DFT results

[HSE06 ΔSCF on r²SCAN geometries] HfSiO4 [I41/amd], vacancy of O next to a vacancy of O, charge +2, atom: Hf with 6 O at 2.09 to 2.15 Å, 2.4 Å from the defect (remark: such values missed their lab check, which had only other elements; the frozen core may make Hf's shifts 10 to 20% too large): core-level Hf 4f binding-energy shift (relative to the perfect crystal) = 0.77 eV
[PBEsol ΔSCF on HSE06 geometries] Hf0.5Zr0.5O2 on SiO2/Si(001), Hf atom (bonded to 5 O at 1.98 to 2.48 Å; 1.9 Å from the defect's centre; 0.8 Å into the amorphous SiO2 from the SiO2/Hf0.5Zr0.5O2 interface nearest the channel's lower face) at an O vacancy (charge 0; 0.1 Å into the amorphous SiO2 from the SiO2/Hf0.5Zr0.5O2 interface nearest the channel's lower face) in a stack (remark: atoms' shifts narrowly missed their lab check; one small model of the interface; a final state kept from drawing electrons into an empty level; the frozen core made Hf's shifts 21% too large in test molecules; includes this model's interface dipole): core-level Hf 4f binding-energy shift (relative to the mean line inside the amorphous Hf0.5Zr0.5O2 without the defect) = -0.36 eV, initial-state part of the Hf 4f shift (relative to the mean line inside the amorphous Hf0.5Zr0.5O2 without the defect) = -0.19 eV, final-state (screening) part of the Hf 4f shift (relative to the mean line inside the amorphous Hf0.5Zr0.5O2 without the defect) = -0.17 eV
[HSE06 ΔSCF] a-HfO2/a-In2O3 stack, Hf atom (bonded to 6 O at 2.02 to 2.26 Å; 3.1 Å from the defect's centre; 3.6 Å into the amorphous HfO2 from the interface) at an O vacancy with added S (charge +6; 2.2 Å into the amorphous HfO2 from the interface) in a stack (remark: atoms' shifts narrowly missed their lab check; one small model of the interface; includes a wider rearrangement of the stack; the frozen core made Hf's shifts 21% too large in test molecules): core-level Hf 4f binding-energy shift (relative to the mean line inside the amorphous HfO2 without the defect) = 0.83 eV
[HSE06 ΔSCF] a-HfO2/a-In3GaZn2O8 stack, Hf atom (bonded to 6 O at 2.05 to 2.14 Å; 2.3 Å from the defect's centre; 1.2 Å into the amorphous HfO2 from the interface) at an O vacancy (charge +2; 0.7 Å into the amorphous In3GaZn2O8 from the interface) in a stack (remark: atoms' shifts narrowly missed their lab check; one small model of the interface; the frozen core made Hf's shifts 21% too large in test molecules): core-level Hf 4f binding-energy shift (relative to the same atom without the defect) = 0.51 eV
[PBEsol ΔSCF on HSE06 geometries] a-HfO2/a-Al2O3 stack, Hf atom (bonded to 5 O at 1.89 to 2.37 Å; 1.7 Å from the defect's centre; 0.5 Å into the amorphous HfO2 from the interface) at an O vacancy (charge 0; 0.5 Å into the amorphous HfO2 from the interface) in a stack (remark: atoms' shifts narrowly missed their lab check; one small model of the interface; the frozen core made Hf's shifts 21% too large in test molecules): core-level Hf 4f binding-energy shift (relative to the same atom without the defect) = -0.85 eV, initial-state part of the Hf 4f shift (relative to the same atom without the defect) = -0.61 eV, final-state (screening) part of the Hf 4f shift (relative to the same atom without the defect) = -0.24 eV
[HSE06 ΔSCF] HfO2/SiO2 on Si(110), Hf atom (bonded to 5 O at 1.94 to 2.18 Å; 2.2 Å from the defect's centre; 0.4 Å into the amorphous SiO2 from the SiO2/HfO2 interface nearest the channel's upper face) at an O vacancy (charge 0; 1.0 Å into the amorphous SiO2 from the SiO2/HfO2 interface nearest the channel's upper face) in a stack (remark: atoms' shifts narrowly missed their lab check; one small model of the interface; a final state kept from drawing electrons into an empty level; the frozen core made Hf's shifts 21% too large in test molecules; includes this model's interface dipole): core-level Hf 4f binding-energy shift (relative to the mean line inside the amorphous HfO2 without the defect) = 0.32 eV
[PBEsol ΔSCF on r²SCAN geometries] orthorhombic-phase Hf0.5Zr0.5O2 layer contacted on both sides by tungsten (001), Hf atom (bonded to 5 O at 2.10 to 2.23 Å, 1 F at 2.17 Å and 1 W at 3.74 Å; bonded to the added F; 2.6 Å into the orthorhombic Hf0.5Zr0.5O2 from the electrode's outer plane that the polarization points towards) at F on O's site (2.1 Å into the orthorhombic Hf0.5Zr0.5O2 from the electrode's outer plane that the polarization points towards) in a stack (remark: atoms' shifts narrowly missed their lab check; one small model of the interface; without the defect, a final state screened by an electron from the metal, up to 1 eV under the poorly screened one; a final state screened by an electron from the metal, up to 1 eV under the poorly screened one; the frozen core made Hf's shifts 21% too large in test molecules): core-level Hf 4f binding-energy shift (relative to the same atom without the defect) = 0.13 eV, initial-state part of the Hf 4f shift (relative to the same atom without the defect) = 0.30 eV, final-state (screening) part of the Hf 4f shift (relative to the same atom without the defect) = -0.17 eV
[r²SCAN ΔSCF] beta-Si3N4, complex of a phosphorus substitutional on silicon and a hafnium substitutional on silicon, charge -3, atom: Hf with 6 N at 1.94 to 2.85 Å, part of the defect (remark: such values missed their lab check, which had only other elements; the frozen core may make Hf's shifts 10 to 20% too large): core-level Hf 4f binding-energy shift (relative to Hf on Si's site at charge 0) = -1.79 eV, initial-state part of the Hf 4f shift (relative to Hf on Si's site at charge 0) = -1.59 eV, final-state (screening) part of the Hf 4f shift (relative to Hf on Si's site at charge 0) = -0.20 eV
[r²SCAN ΔSCF on HSE06+D3(BJ) geometries] 1L WS2 covered by amorphous HfO2, Hf atom (bonded to 6 O at 2.00 to 2.43 Å and 1 Cl at 2.44 Å; bonded to the added Cl; 2.6 Å into the amorphous HfO2 from the interface) at an O dangling bond (backed by two Hf) with Cl in place of the O (charge 0; 1.0 Å into the amorphous HfO2 from the interface) in a stack (remark: atoms' shifts narrowly missed their lab check; one small model of the interface; the frozen core made Hf's shifts 21% too large in test molecules): core-level Hf 4f binding-energy shift (relative to the mean line inside the amorphous HfO2 without the defect) = -0.29 eV
[r²SCAN ΔSCF on HSE06 geometries] a-HfO2/a-InGaZn4O7 stack, Hf atom (bonded to 5 O at 1.99 to 2.16 Å; 2.4 Å from the defect's centre; 0.4 Å into the amorphous HfO2 from the interface) at an O vacancy (charge +2; 0.6 Å into the amorphous InGaZn4O7 from the interface) in a stack (remark: atoms' shifts narrowly missed their lab check; one small model of the interface; includes a wider rearrangement of the stack; the frozen core made Hf's shifts 21% too large in test molecules): core-level Hf 4f binding-energy shift (relative to the same atom without the defect) = 0.40 eV
[HSE06 ΔSCF on HSE06+D3(BJ) geometries] amorphous HfO2 on monolayer MoS2, Hf atom (bonded to 5 O at 2.00 to 2.29 Å and 1 Hf at 3.79 Å; 2.0 Å from the defect's centre; 5.5 Å into the amorphous HfO2 from the interface) at an O vacancy (charge 0; 4.2 Å into the amorphous HfO2 from the interface) in a stack (remark: atoms' shifts narrowly missed their lab check; one small model of the interface; the frozen core made Hf's shifts 21% too large in test molecules): core-level Hf 4f binding-energy shift (relative to the mean line inside the amorphous HfO2 without the defect) = -0.83 eV
[PBEsol ΔSCF on HSE06 geometries] amorphous HfO2 on amorphous InGa3Zn2O8, Hf atom (bonded to 6 O at 1.98 to 2.37 Å; 5.6 Å from the defect's centre; 1.3 Å into the amorphous HfO2 from the interface) at an O vacancy with added H (charge +3; 4.2 Å into the amorphous InGa3Zn2O8 from the interface) in a stack (remark: atoms' shifts narrowly missed their lab check; one small model of the interface; includes a wider rearrangement of the stack; atoms move off their sites; the passivant doesn't stay bonded at the defect; the frozen core made Hf's shifts 21% too large in test molecules): core-level Hf 4f binding-energy shift (relative to the same atom without the defect) = 0.37 eV, initial-state part of the Hf 4f shift (relative to the same atom without the defect) = 0.37 eV, final-state (screening) part of the Hf 4f shift (relative to the same atom without the defect) = 0.00 eV
[PBEsol ΔSCF on r²SCAN geometries] amorphous HfO2 layer between (001)-oriented TaN electrodes with an additional 4.8 oxygen atoms per square nanometre, Hf atom (bonded to 5 O at 2.03 to 2.29 Å and 1 N at 2.14 Å; bonded to the added N; 3.0 Å into the amorphous HfO2 from the electrode's outer plane) at N on O's site (2.1 Å into the amorphous HfO2 from the electrode's outer plane) in a stack (remark: atoms' shifts narrowly missed their lab check; one small model of the interface; the stack has a lower, rebuilt form; includes a wider rearrangement of the stack; the frozen core made Hf's shifts 21% too large in test molecules): core-level Hf 4f binding-energy shift (relative to the same atom without the defect) = -0.37 eV, initial-state part of the Hf 4f shift (relative to the same atom without the defect) = -0.28 eV, final-state (screening) part of the Hf 4f shift (relative to the same atom without the defect) = -0.09 eV
[r²SCAN ΔSCF] w-AlN, complex of a hafnium substitutional on aluminum and a gallium substitutional on aluminum, charge +1, atom: Hf with 5 N at 2.02 to 2.91 Å, part of the defect (remark: such values missed their lab check, which had only other elements; the frozen core may make Hf's shifts 10 to 20% too large): core-level Hf 4f binding-energy shift (relative to Hf on Al's site at charge +1) = -0.07 eV, initial-state part of the Hf 4f shift (relative to Hf on Al's site at charge +1) = -0.07 eV, final-state (screening) part of the Hf 4f shift (relative to Hf on Al's site at charge +1) = 0.00 eV
[PBEsol ΔSCF on r²SCAN geometries] monoclinic HfO2 [P21/c], F on O's site next to In on Hf's site, charge -2, on the O site with 3 Hf at 2.04 to 2.14 Å, atom: Hf with 6 O at 2.00 to 2.33 Å and 1 F at 2.33 Å, 2.2 Å from the defect (remark: such values missed their lab check, which had only other elements; the frozen core may make Hf's shifts 10 to 20% too large): core-level Hf 4f binding-energy shift (relative to the perfect crystal) = -0.49 eV
[r²SCAN ΔSCF] o-Hf0.5Zr0.5O2 layer with TiN(111) contacts on both sides and a surplus of 5.6 O atoms per nm², Hf atom (bonded to 6 O at 2.05 to 2.40 Å and 1 N at 2.09 Å; 2.1 Å from the defect's centre; 2.8 Å into the orthorhombic Hf0.5Zr0.5O2 from the electrode's outer plane that the polarization points towards) at an O vacancy (1.5 Å outside the electrode's outer plane that the polarization points towards) in a stack (remark: atoms' shifts narrowly missed their lab check; one small model of the interface; the oxide has a head-to-head domain wall; includes a wider rearrangement of the stack; atoms move off their sites; without the defect, a final state screened by an electron from the metal, up to 1 eV under the poorly screened one; a final state screened by an electron from the metal, up to 1 eV under the poorly screened one; the frozen core made Hf's shifts 21% too large in test molecules): core-level Hf 4f binding-energy shift (relative to the same atom without the defect) = -0.52 eV
[r²SCAN ΔSCF] monoclinic HfO2(010) between Mo(110) electrodes, Hf atom (bonded to 6 O at 2.08 to 2.38 Å; 3.9 Å from the defect's centre; 2.8 Å into the monoclinic HfO2(010) from the electrode's outer plane) at H on O's site (1.8 Å into the monoclinic HfO2(010) from the electrode's outer plane) in a stack (remark: atoms' shifts narrowly missed their lab check; one small model of the interface; atoms move off their sites; without the defect, a final state screened by an electron from the metal, up to 1 eV under the poorly screened one; a final state screened by an electron from the metal, up to 1 eV under the poorly screened one; the frozen core made Hf's shifts 21% too large in test molecules): core-level Hf 4f binding-energy shift (relative to the same atom without the defect) = -0.45 eV
[HSE06 ΔSCF on r²SCAN geometries] monoclinic ZrO2 [P21/c], complex of a hafnium substitutional on zirconium and a germanium substitutional on zirconium, charge -2, atom: Hf with 7 O at 2.05 to 2.26 Å, part of the defect (remark: such values missed their lab check, which had only other elements; the frozen core may make Hf's shifts 10 to 20% too large): core-level Hf 4f binding-energy shift (relative to Hf on Zr's site at charge 0) = -0.40 eV
[HSE06 ΔSCF on HSE06+D3(BJ) geometries] amorphous HfO2 on monolayer WSe2, Hf atom (bonded to 6 O at 2.04 to 2.29 Å; 3.4 Å from the defect's centre; 5.1 Å into the amorphous HfO2 from the interface) at interstitial H (charge +1; 6.7 Å into the amorphous HfO2 from the interface) in a stack (remark: atoms' shifts narrowly missed their lab check; one small model of the interface; includes a wider rearrangement of the stack; the frozen core made Hf's shifts 21% too large in test molecules): core-level Hf 4f binding-energy shift (relative to the same atom without the defect) = 0.15 eV
[r²SCAN ΔSCF] sapphire (Al2O3), complex of a nitrogen substitutional on oxygen and a hafnium substitutional on aluminum, charge 0, atom: Hf with 5 O at 1.98 to 2.15 Å and 1 N at 2.01 Å, part of the defect (remark: such values missed their lab check, which had only other elements; the frozen core may make Hf's shifts 10 to 20% too large): core-level Hf 4f binding-energy shift (relative to Hf on Al's site at charge +1) = -1.26 eV, initial-state part of the Hf 4f shift (relative to Hf on Al's site at charge +1) = -1.16 eV, final-state (screening) part of the Hf 4f shift (relative to Hf on Al's site at charge +1) = -0.10 eV
[HSE06 ΔSCF] a-HfO2/a-InGaZnO4 stack, Hf atom (bonded to 8 O at 2.09 to 2.75 Å; 1.8 Å from the defect's centre; 1.2 Å into the amorphous HfO2 from the interface) at an O vacancy (charge +2; 1.9 Å into the amorphous HfO2 from the interface) in a stack (remark: atoms' shifts narrowly missed their lab check; one small model of the interface; includes a wider rearrangement of the stack; atoms move off their sites; the defect has rebonded away from its first site; the frozen core made Hf's shifts 21% too large in test molecules): core-level Hf 4f binding-energy shift (relative to the same atom without the defect) = 0.70 eV
[PBEsol ΔSCF on r²SCAN geometries] m-HfO2(010) sandwiched by Pt(111) electrodes, Hf atom (bonded to 5 O at 1.99 to 2.22 Å, 1 H at 2.31 Å and 1 Pt at 3.00 Å; bonded to the added H; 3.0 Å into the monoclinic HfO2(010) from the electrode's outer plane) at H on O's site (1.7 Å into the monoclinic HfO2(010) from the electrode's outer plane) in a stack (remark: atoms' shifts narrowly missed their lab check; one small model of the interface; the shift's zero is unsure by a few tenths of an eV; the frozen core made Hf's shifts 21% too large in test molecules): core-level Hf 4f binding-energy shift (relative to the mean line 3 to 5.5 Å from the metal in the monoclinic HfO2(010) without the defect) = -0.07 eV, initial-state part of the Hf 4f shift (relative to the mean line 3 to 5.5 Å from the metal in the monoclinic HfO2(010) without the defect) = 0.38 eV, final-state (screening) part of the Hf 4f shift (relative to the mean line 3 to 5.5 Å from the metal in the monoclinic HfO2(010) without the defect) = -0.45 eV
[PBEsol ΔSCF on HSE06 geometries] o-phase Hf0.5Zr0.5O2(100) on an amorphous SiO2 layer, Hf atom (bonded to 6 O at 2.01 to 2.72 Å and 1 F at 2.11 Å; bonded to the added F; 0.8 Å into the orthorhombic Hf0.5Zr0.5O2 from the interface) at an O vacancy with added F (charge -1; 0.7 Å into the orthorhombic Hf0.5Zr0.5O2 from the interface) in a stack (remark: atoms' shifts narrowly missed their lab check; one small model of the interface; the alloy is an ordered stand-in; the frozen core made Hf's shifts 21% too large in test molecules): core-level Hf 4f binding-energy shift (relative to the mean line inside the orthorhombic Hf0.5Zr0.5O2 without the defect) = -0.10 eV, initial-state part of the Hf 4f shift (relative to the mean line inside the orthorhombic Hf0.5Zr0.5O2 without the defect) = 0.35 eV, final-state (screening) part of the Hf 4f shift (relative to the mean line inside the orthorhombic Hf0.5Zr0.5O2 without the defect) = -0.45 eV
[r²SCAN ΔSCF] cubic Y2O3, complex of the oxygen vacancy and a hafnium substitutional on yttrium, charge -1, on the Y site with 6 O at 2.25 to 2.33 Å, atom: Hf with 5 O at 2.07 to 2.39 Å, part of the defect (remark: such values missed their lab check, which had only other elements; the frozen core may make Hf's shifts 10 to 20% too large): core-level Hf 4f binding-energy shift (relative to Hf on Y's site at charge +1) = -1.95 eV, initial-state part of the Hf 4f shift (relative to Hf on Y's site at charge +1) = -1.20 eV, final-state (screening) part of the Hf 4f shift (relative to Hf on Y's site at charge +1) = -0.75 eV